| Crystal | System | Functional | Remark | Result |
|---|---|---|---|---|
| (101)-oriented alpha-cristobalite SiO₂ with a silanol number of 4.9 OH/nm2 (all single silanols) | reaction O-H* + GeCl4 → O-GeCl3* + HCl (first ligand exchange), calculated in a cell of 1.63 square nanometers | transition-state theory on HSE06-D3(BJ)//r2SCAN+rVV10 with a CCSD(T) cluster correction | r2SCAN+rVV10 missed its lab check on barriers; a higher saddle may lie on the way | log10 of the first-order rate constant in s⁻¹ for barrier crossing from the adsorbed state at 300 °C 3.7; log10 of the first-order rate constant in s⁻¹ for barrier crossing from the adsorbed state at 400 °C 4.9 |
| H-terminated Si(001)-(2×1) stepped surface whose SB step edges are rebonded | reaction Si3H8(g) + H* → Si2H5* + SiH4(g) (exchange with a surface group; the molecule's Si atom gives one of its own H atoms to the leaving group, and takes the surface's) at a surface Si atom that is rebonded to a step, cell cross-section 4.73 nm² parallel to the surface | transition-state theory on ωB97M-V//r2SCAN+rVV10 | not checked against measurements | log₁₀ of the first-order rate constant for reaction from the adsorbed state, in s⁻¹, at 800 °C 4.3; log₁₀ of the first-order rate constant for reaction from the adsorbed state, in s⁻¹, at 1000 °C 5.6 |
| bare monoclinic HfO2(-111) | etch step *Hf + *OH + HBr(g) → *Hf-Br + H2O(g) (HBr turning OH into H2O; once the site has reacted with 1 HBr), 1.31 nm² cell | transition-state theory on r2SCAN+rVV10 | not checked against measurements; the products lie above the transition state | log10 of the first-order rate constant in s⁻¹ for reaction of the adsorbed reactant at 25 °C 10.6; log10 of the first-order rate constant in s⁻¹ for reaction of the adsorbed reactant at 250 °C 11.4; log10 of the first-order rate constant in s⁻¹ for reaction of the adsorbed reactant at 600 °C 11.8 |
| H-terminated Ge(001)-(2×1) under −1.5% in-plane strain | reaction H* + H* → H2(g) (recombinative desorption) at the two atoms of one dimer (Ge-H and Ge-H), cell cross-section 2.48 nm² parallel to the surface | transition-state theory on RPBE//r2SCAN+rVV10 | r2SCAN+rVV10 missed its lab check on barriers | log10 of the rate constant in s⁻¹ at 300 °C -2.6; log10 of the rate constant in s⁻¹ at 400 °C -0.2; log10 of the rate constant in s⁻¹ at 500 °C 1.7 |
| H-passivated InN(0001), except at the reaction site | reaction NH2* + H* → NH* + H2(g) (elimination from an adsorbed fragment; the group's H leaves with the other site's H) at two neighbouring top atoms (In-NH2 and In-H), H coverage of 3/4 monolayer, surface supercell of 1.30 nm² | transition-state theory on r2SCAN+rVV10 | not checked against measurements; the surface rearranged as it relaxed | log10 of the rate constant in s⁻¹ at 400 °C 0.6; log10 of the rate constant in s⁻¹ at 550 °C 2.9; log10 of the rate constant in s⁻¹ at 700 °C 4.5 |
| otherwise H-covered 4H-SiC(000-1) | reaction C2H5* → H* + C2H4(g) (β-hydride elimination; the group's β H atom goes to the C atom that bore the alkyl) at two neighbouring top atoms (C-C2H5 and C-H), 0.98 nm² cell | transition-state theory on r2SCAN+rVV10 | not checked against measurements; a lower path may exist | log10 of the rate constant in s⁻¹ at 1100 °C 0.7; log10 of the rate constant in s⁻¹ at 1350 °C 2.9; log10 of the rate constant in s⁻¹ at 1600 °C 4.6 |
| clean Si(001)-2×1 | reaction SiH4(g) → SiH3* + H* (dissociative adsorption; SiH3 goes to the Si atom and H to the Ga atom) at the two atoms of one dimer (bare Si and bare Ga), 2.36 nm² cell | transition-state theory on r2SCAN+rVV10 | this method missed its lab check on barriers; a lower path may exist | log₁₀ of the first-order rate constant for reaction from the adsorbed state, in s⁻¹, at 800 °C 9.4; log₁₀ of the first-order rate constant for reaction from the adsorbed state, in s⁻¹, at 1000 °C 9.9 |
| β-Si₃N₄(0001) surface with 6.0 NH₂/nm² and 6.0 NH/nm² | reaction N-Hf(NEtMe)3* + NH3 + NH3 → N-Hf(NH2)(NEtMe)2* + HNEtMe + NH3 (co-reactant's ligand exchange; following N-H* + Hf(NEtMe)4 → N-Hf(NEtMe)3* + HNEtMe; the grafted Hf is bonded to one NH and one NH2 of the surface), cell cross-section 1.50 nm² parallel to the surface | transition-state theory on ωB97M-V//r2SCAN+rVV10 | r2SCAN+rVV10 missed its lab check on barriers; the products lie above the transition state | log₁₀ of the first-order rate constant for reaction from the adsorbed state, in s⁻¹, at 100 °C -1.0; log₁₀ of the first-order rate constant for reaction from the adsorbed state, in s⁻¹, at 200 °C 1.6; log₁₀ of the first-order rate constant for reaction from the adsorbed state, in s⁻¹, at 300 °C 3.4; log₁₀ of the first-order rate constant for reaction from the adsorbed state, in s⁻¹, at 400 °C 4.6 |